GaLiMg [Pnma]
functional: r2SCAN meta-GGA
shear modulus μ: 25 GPa
Young's modulus (Y): 62 GPa

Zr7Ti2O9 [P-62m]
functional: r2SCAN+U
shear modulus μ: 126 GPa
Young's modulus (Y): 317 GPa

GaHoSc [Pnma]
functional: r2SCAN meta-GGA
shear modulus μ: 36 GPa
Young's modulus (Y): 92 GPa

CdGaInP4Sn [P222]
functional: r2SCAN+rVV10
shear modulus μ: 37 GPa
Young's modulus (Y): 94 GPa

MgBe7O8 [P3m1]
functional: r2SCAN meta-GGA
shear modulus μ: 126 GPa
Young's modulus (Y): 313 GPa

N11P6Rb3 [P4_132]
functional: DFT (PBEsol)
shear modulus μ: 54 GPa
Young's modulus (Y): 126 GPa

F4Nb3O5 [P1]
functional: r2SCAN+rVV10
shear modulus μ: 63 GPa
Young's modulus (Y): 160 GPa

H4I5In4N [P-4]
functional: r2SCAN meta-GGA
shear modulus μ: 5 GPa
Young's modulus (Y): 14 GPa

Au9RhY5 [I4mm]
functional: r2SCAN meta-GGA
shear modulus μ: 36 GPa
Young's modulus (Y): 98 GPa

CaDyLuN6Ta2W [C222_1]
functional: r2SCAN meta-GGA
shear modulus μ: 183 GPa
Young's modulus (Y): 445 GPa

CaMn2O3 [P-3m1]
functional: r2SCAN+U
shear modulus μ: 67 GPa
Young's modulus (Y): 174 GPa

Ge4WO11 [P-1]
functional: r2SCAN meta-GGA
shear modulus μ: 126 GPa
Young's modulus (Y): 314 GPa

β-AuTi3
functional: r2SCAN meta-GGA
shear modulus μ: 77 GPa
Young's modulus (Y): 196 GPa

Al6Ca3LiO12 [P6_3mc]
functional: r2SCAN meta-GGA
shear modulus μ: 25 GPa
Young's modulus (Y): 65 GPa

Ga4SnSb2Se [I-42m]
functional: r2SCAN+rVV10
shear modulus μ: 31 GPa
Young's modulus (Y): 79 GPa

TiMo2C3 [P-3m1]
functional: r2SCAN meta-GGA
shear modulus μ: 170 GPa
Young's modulus (Y): 433 GPa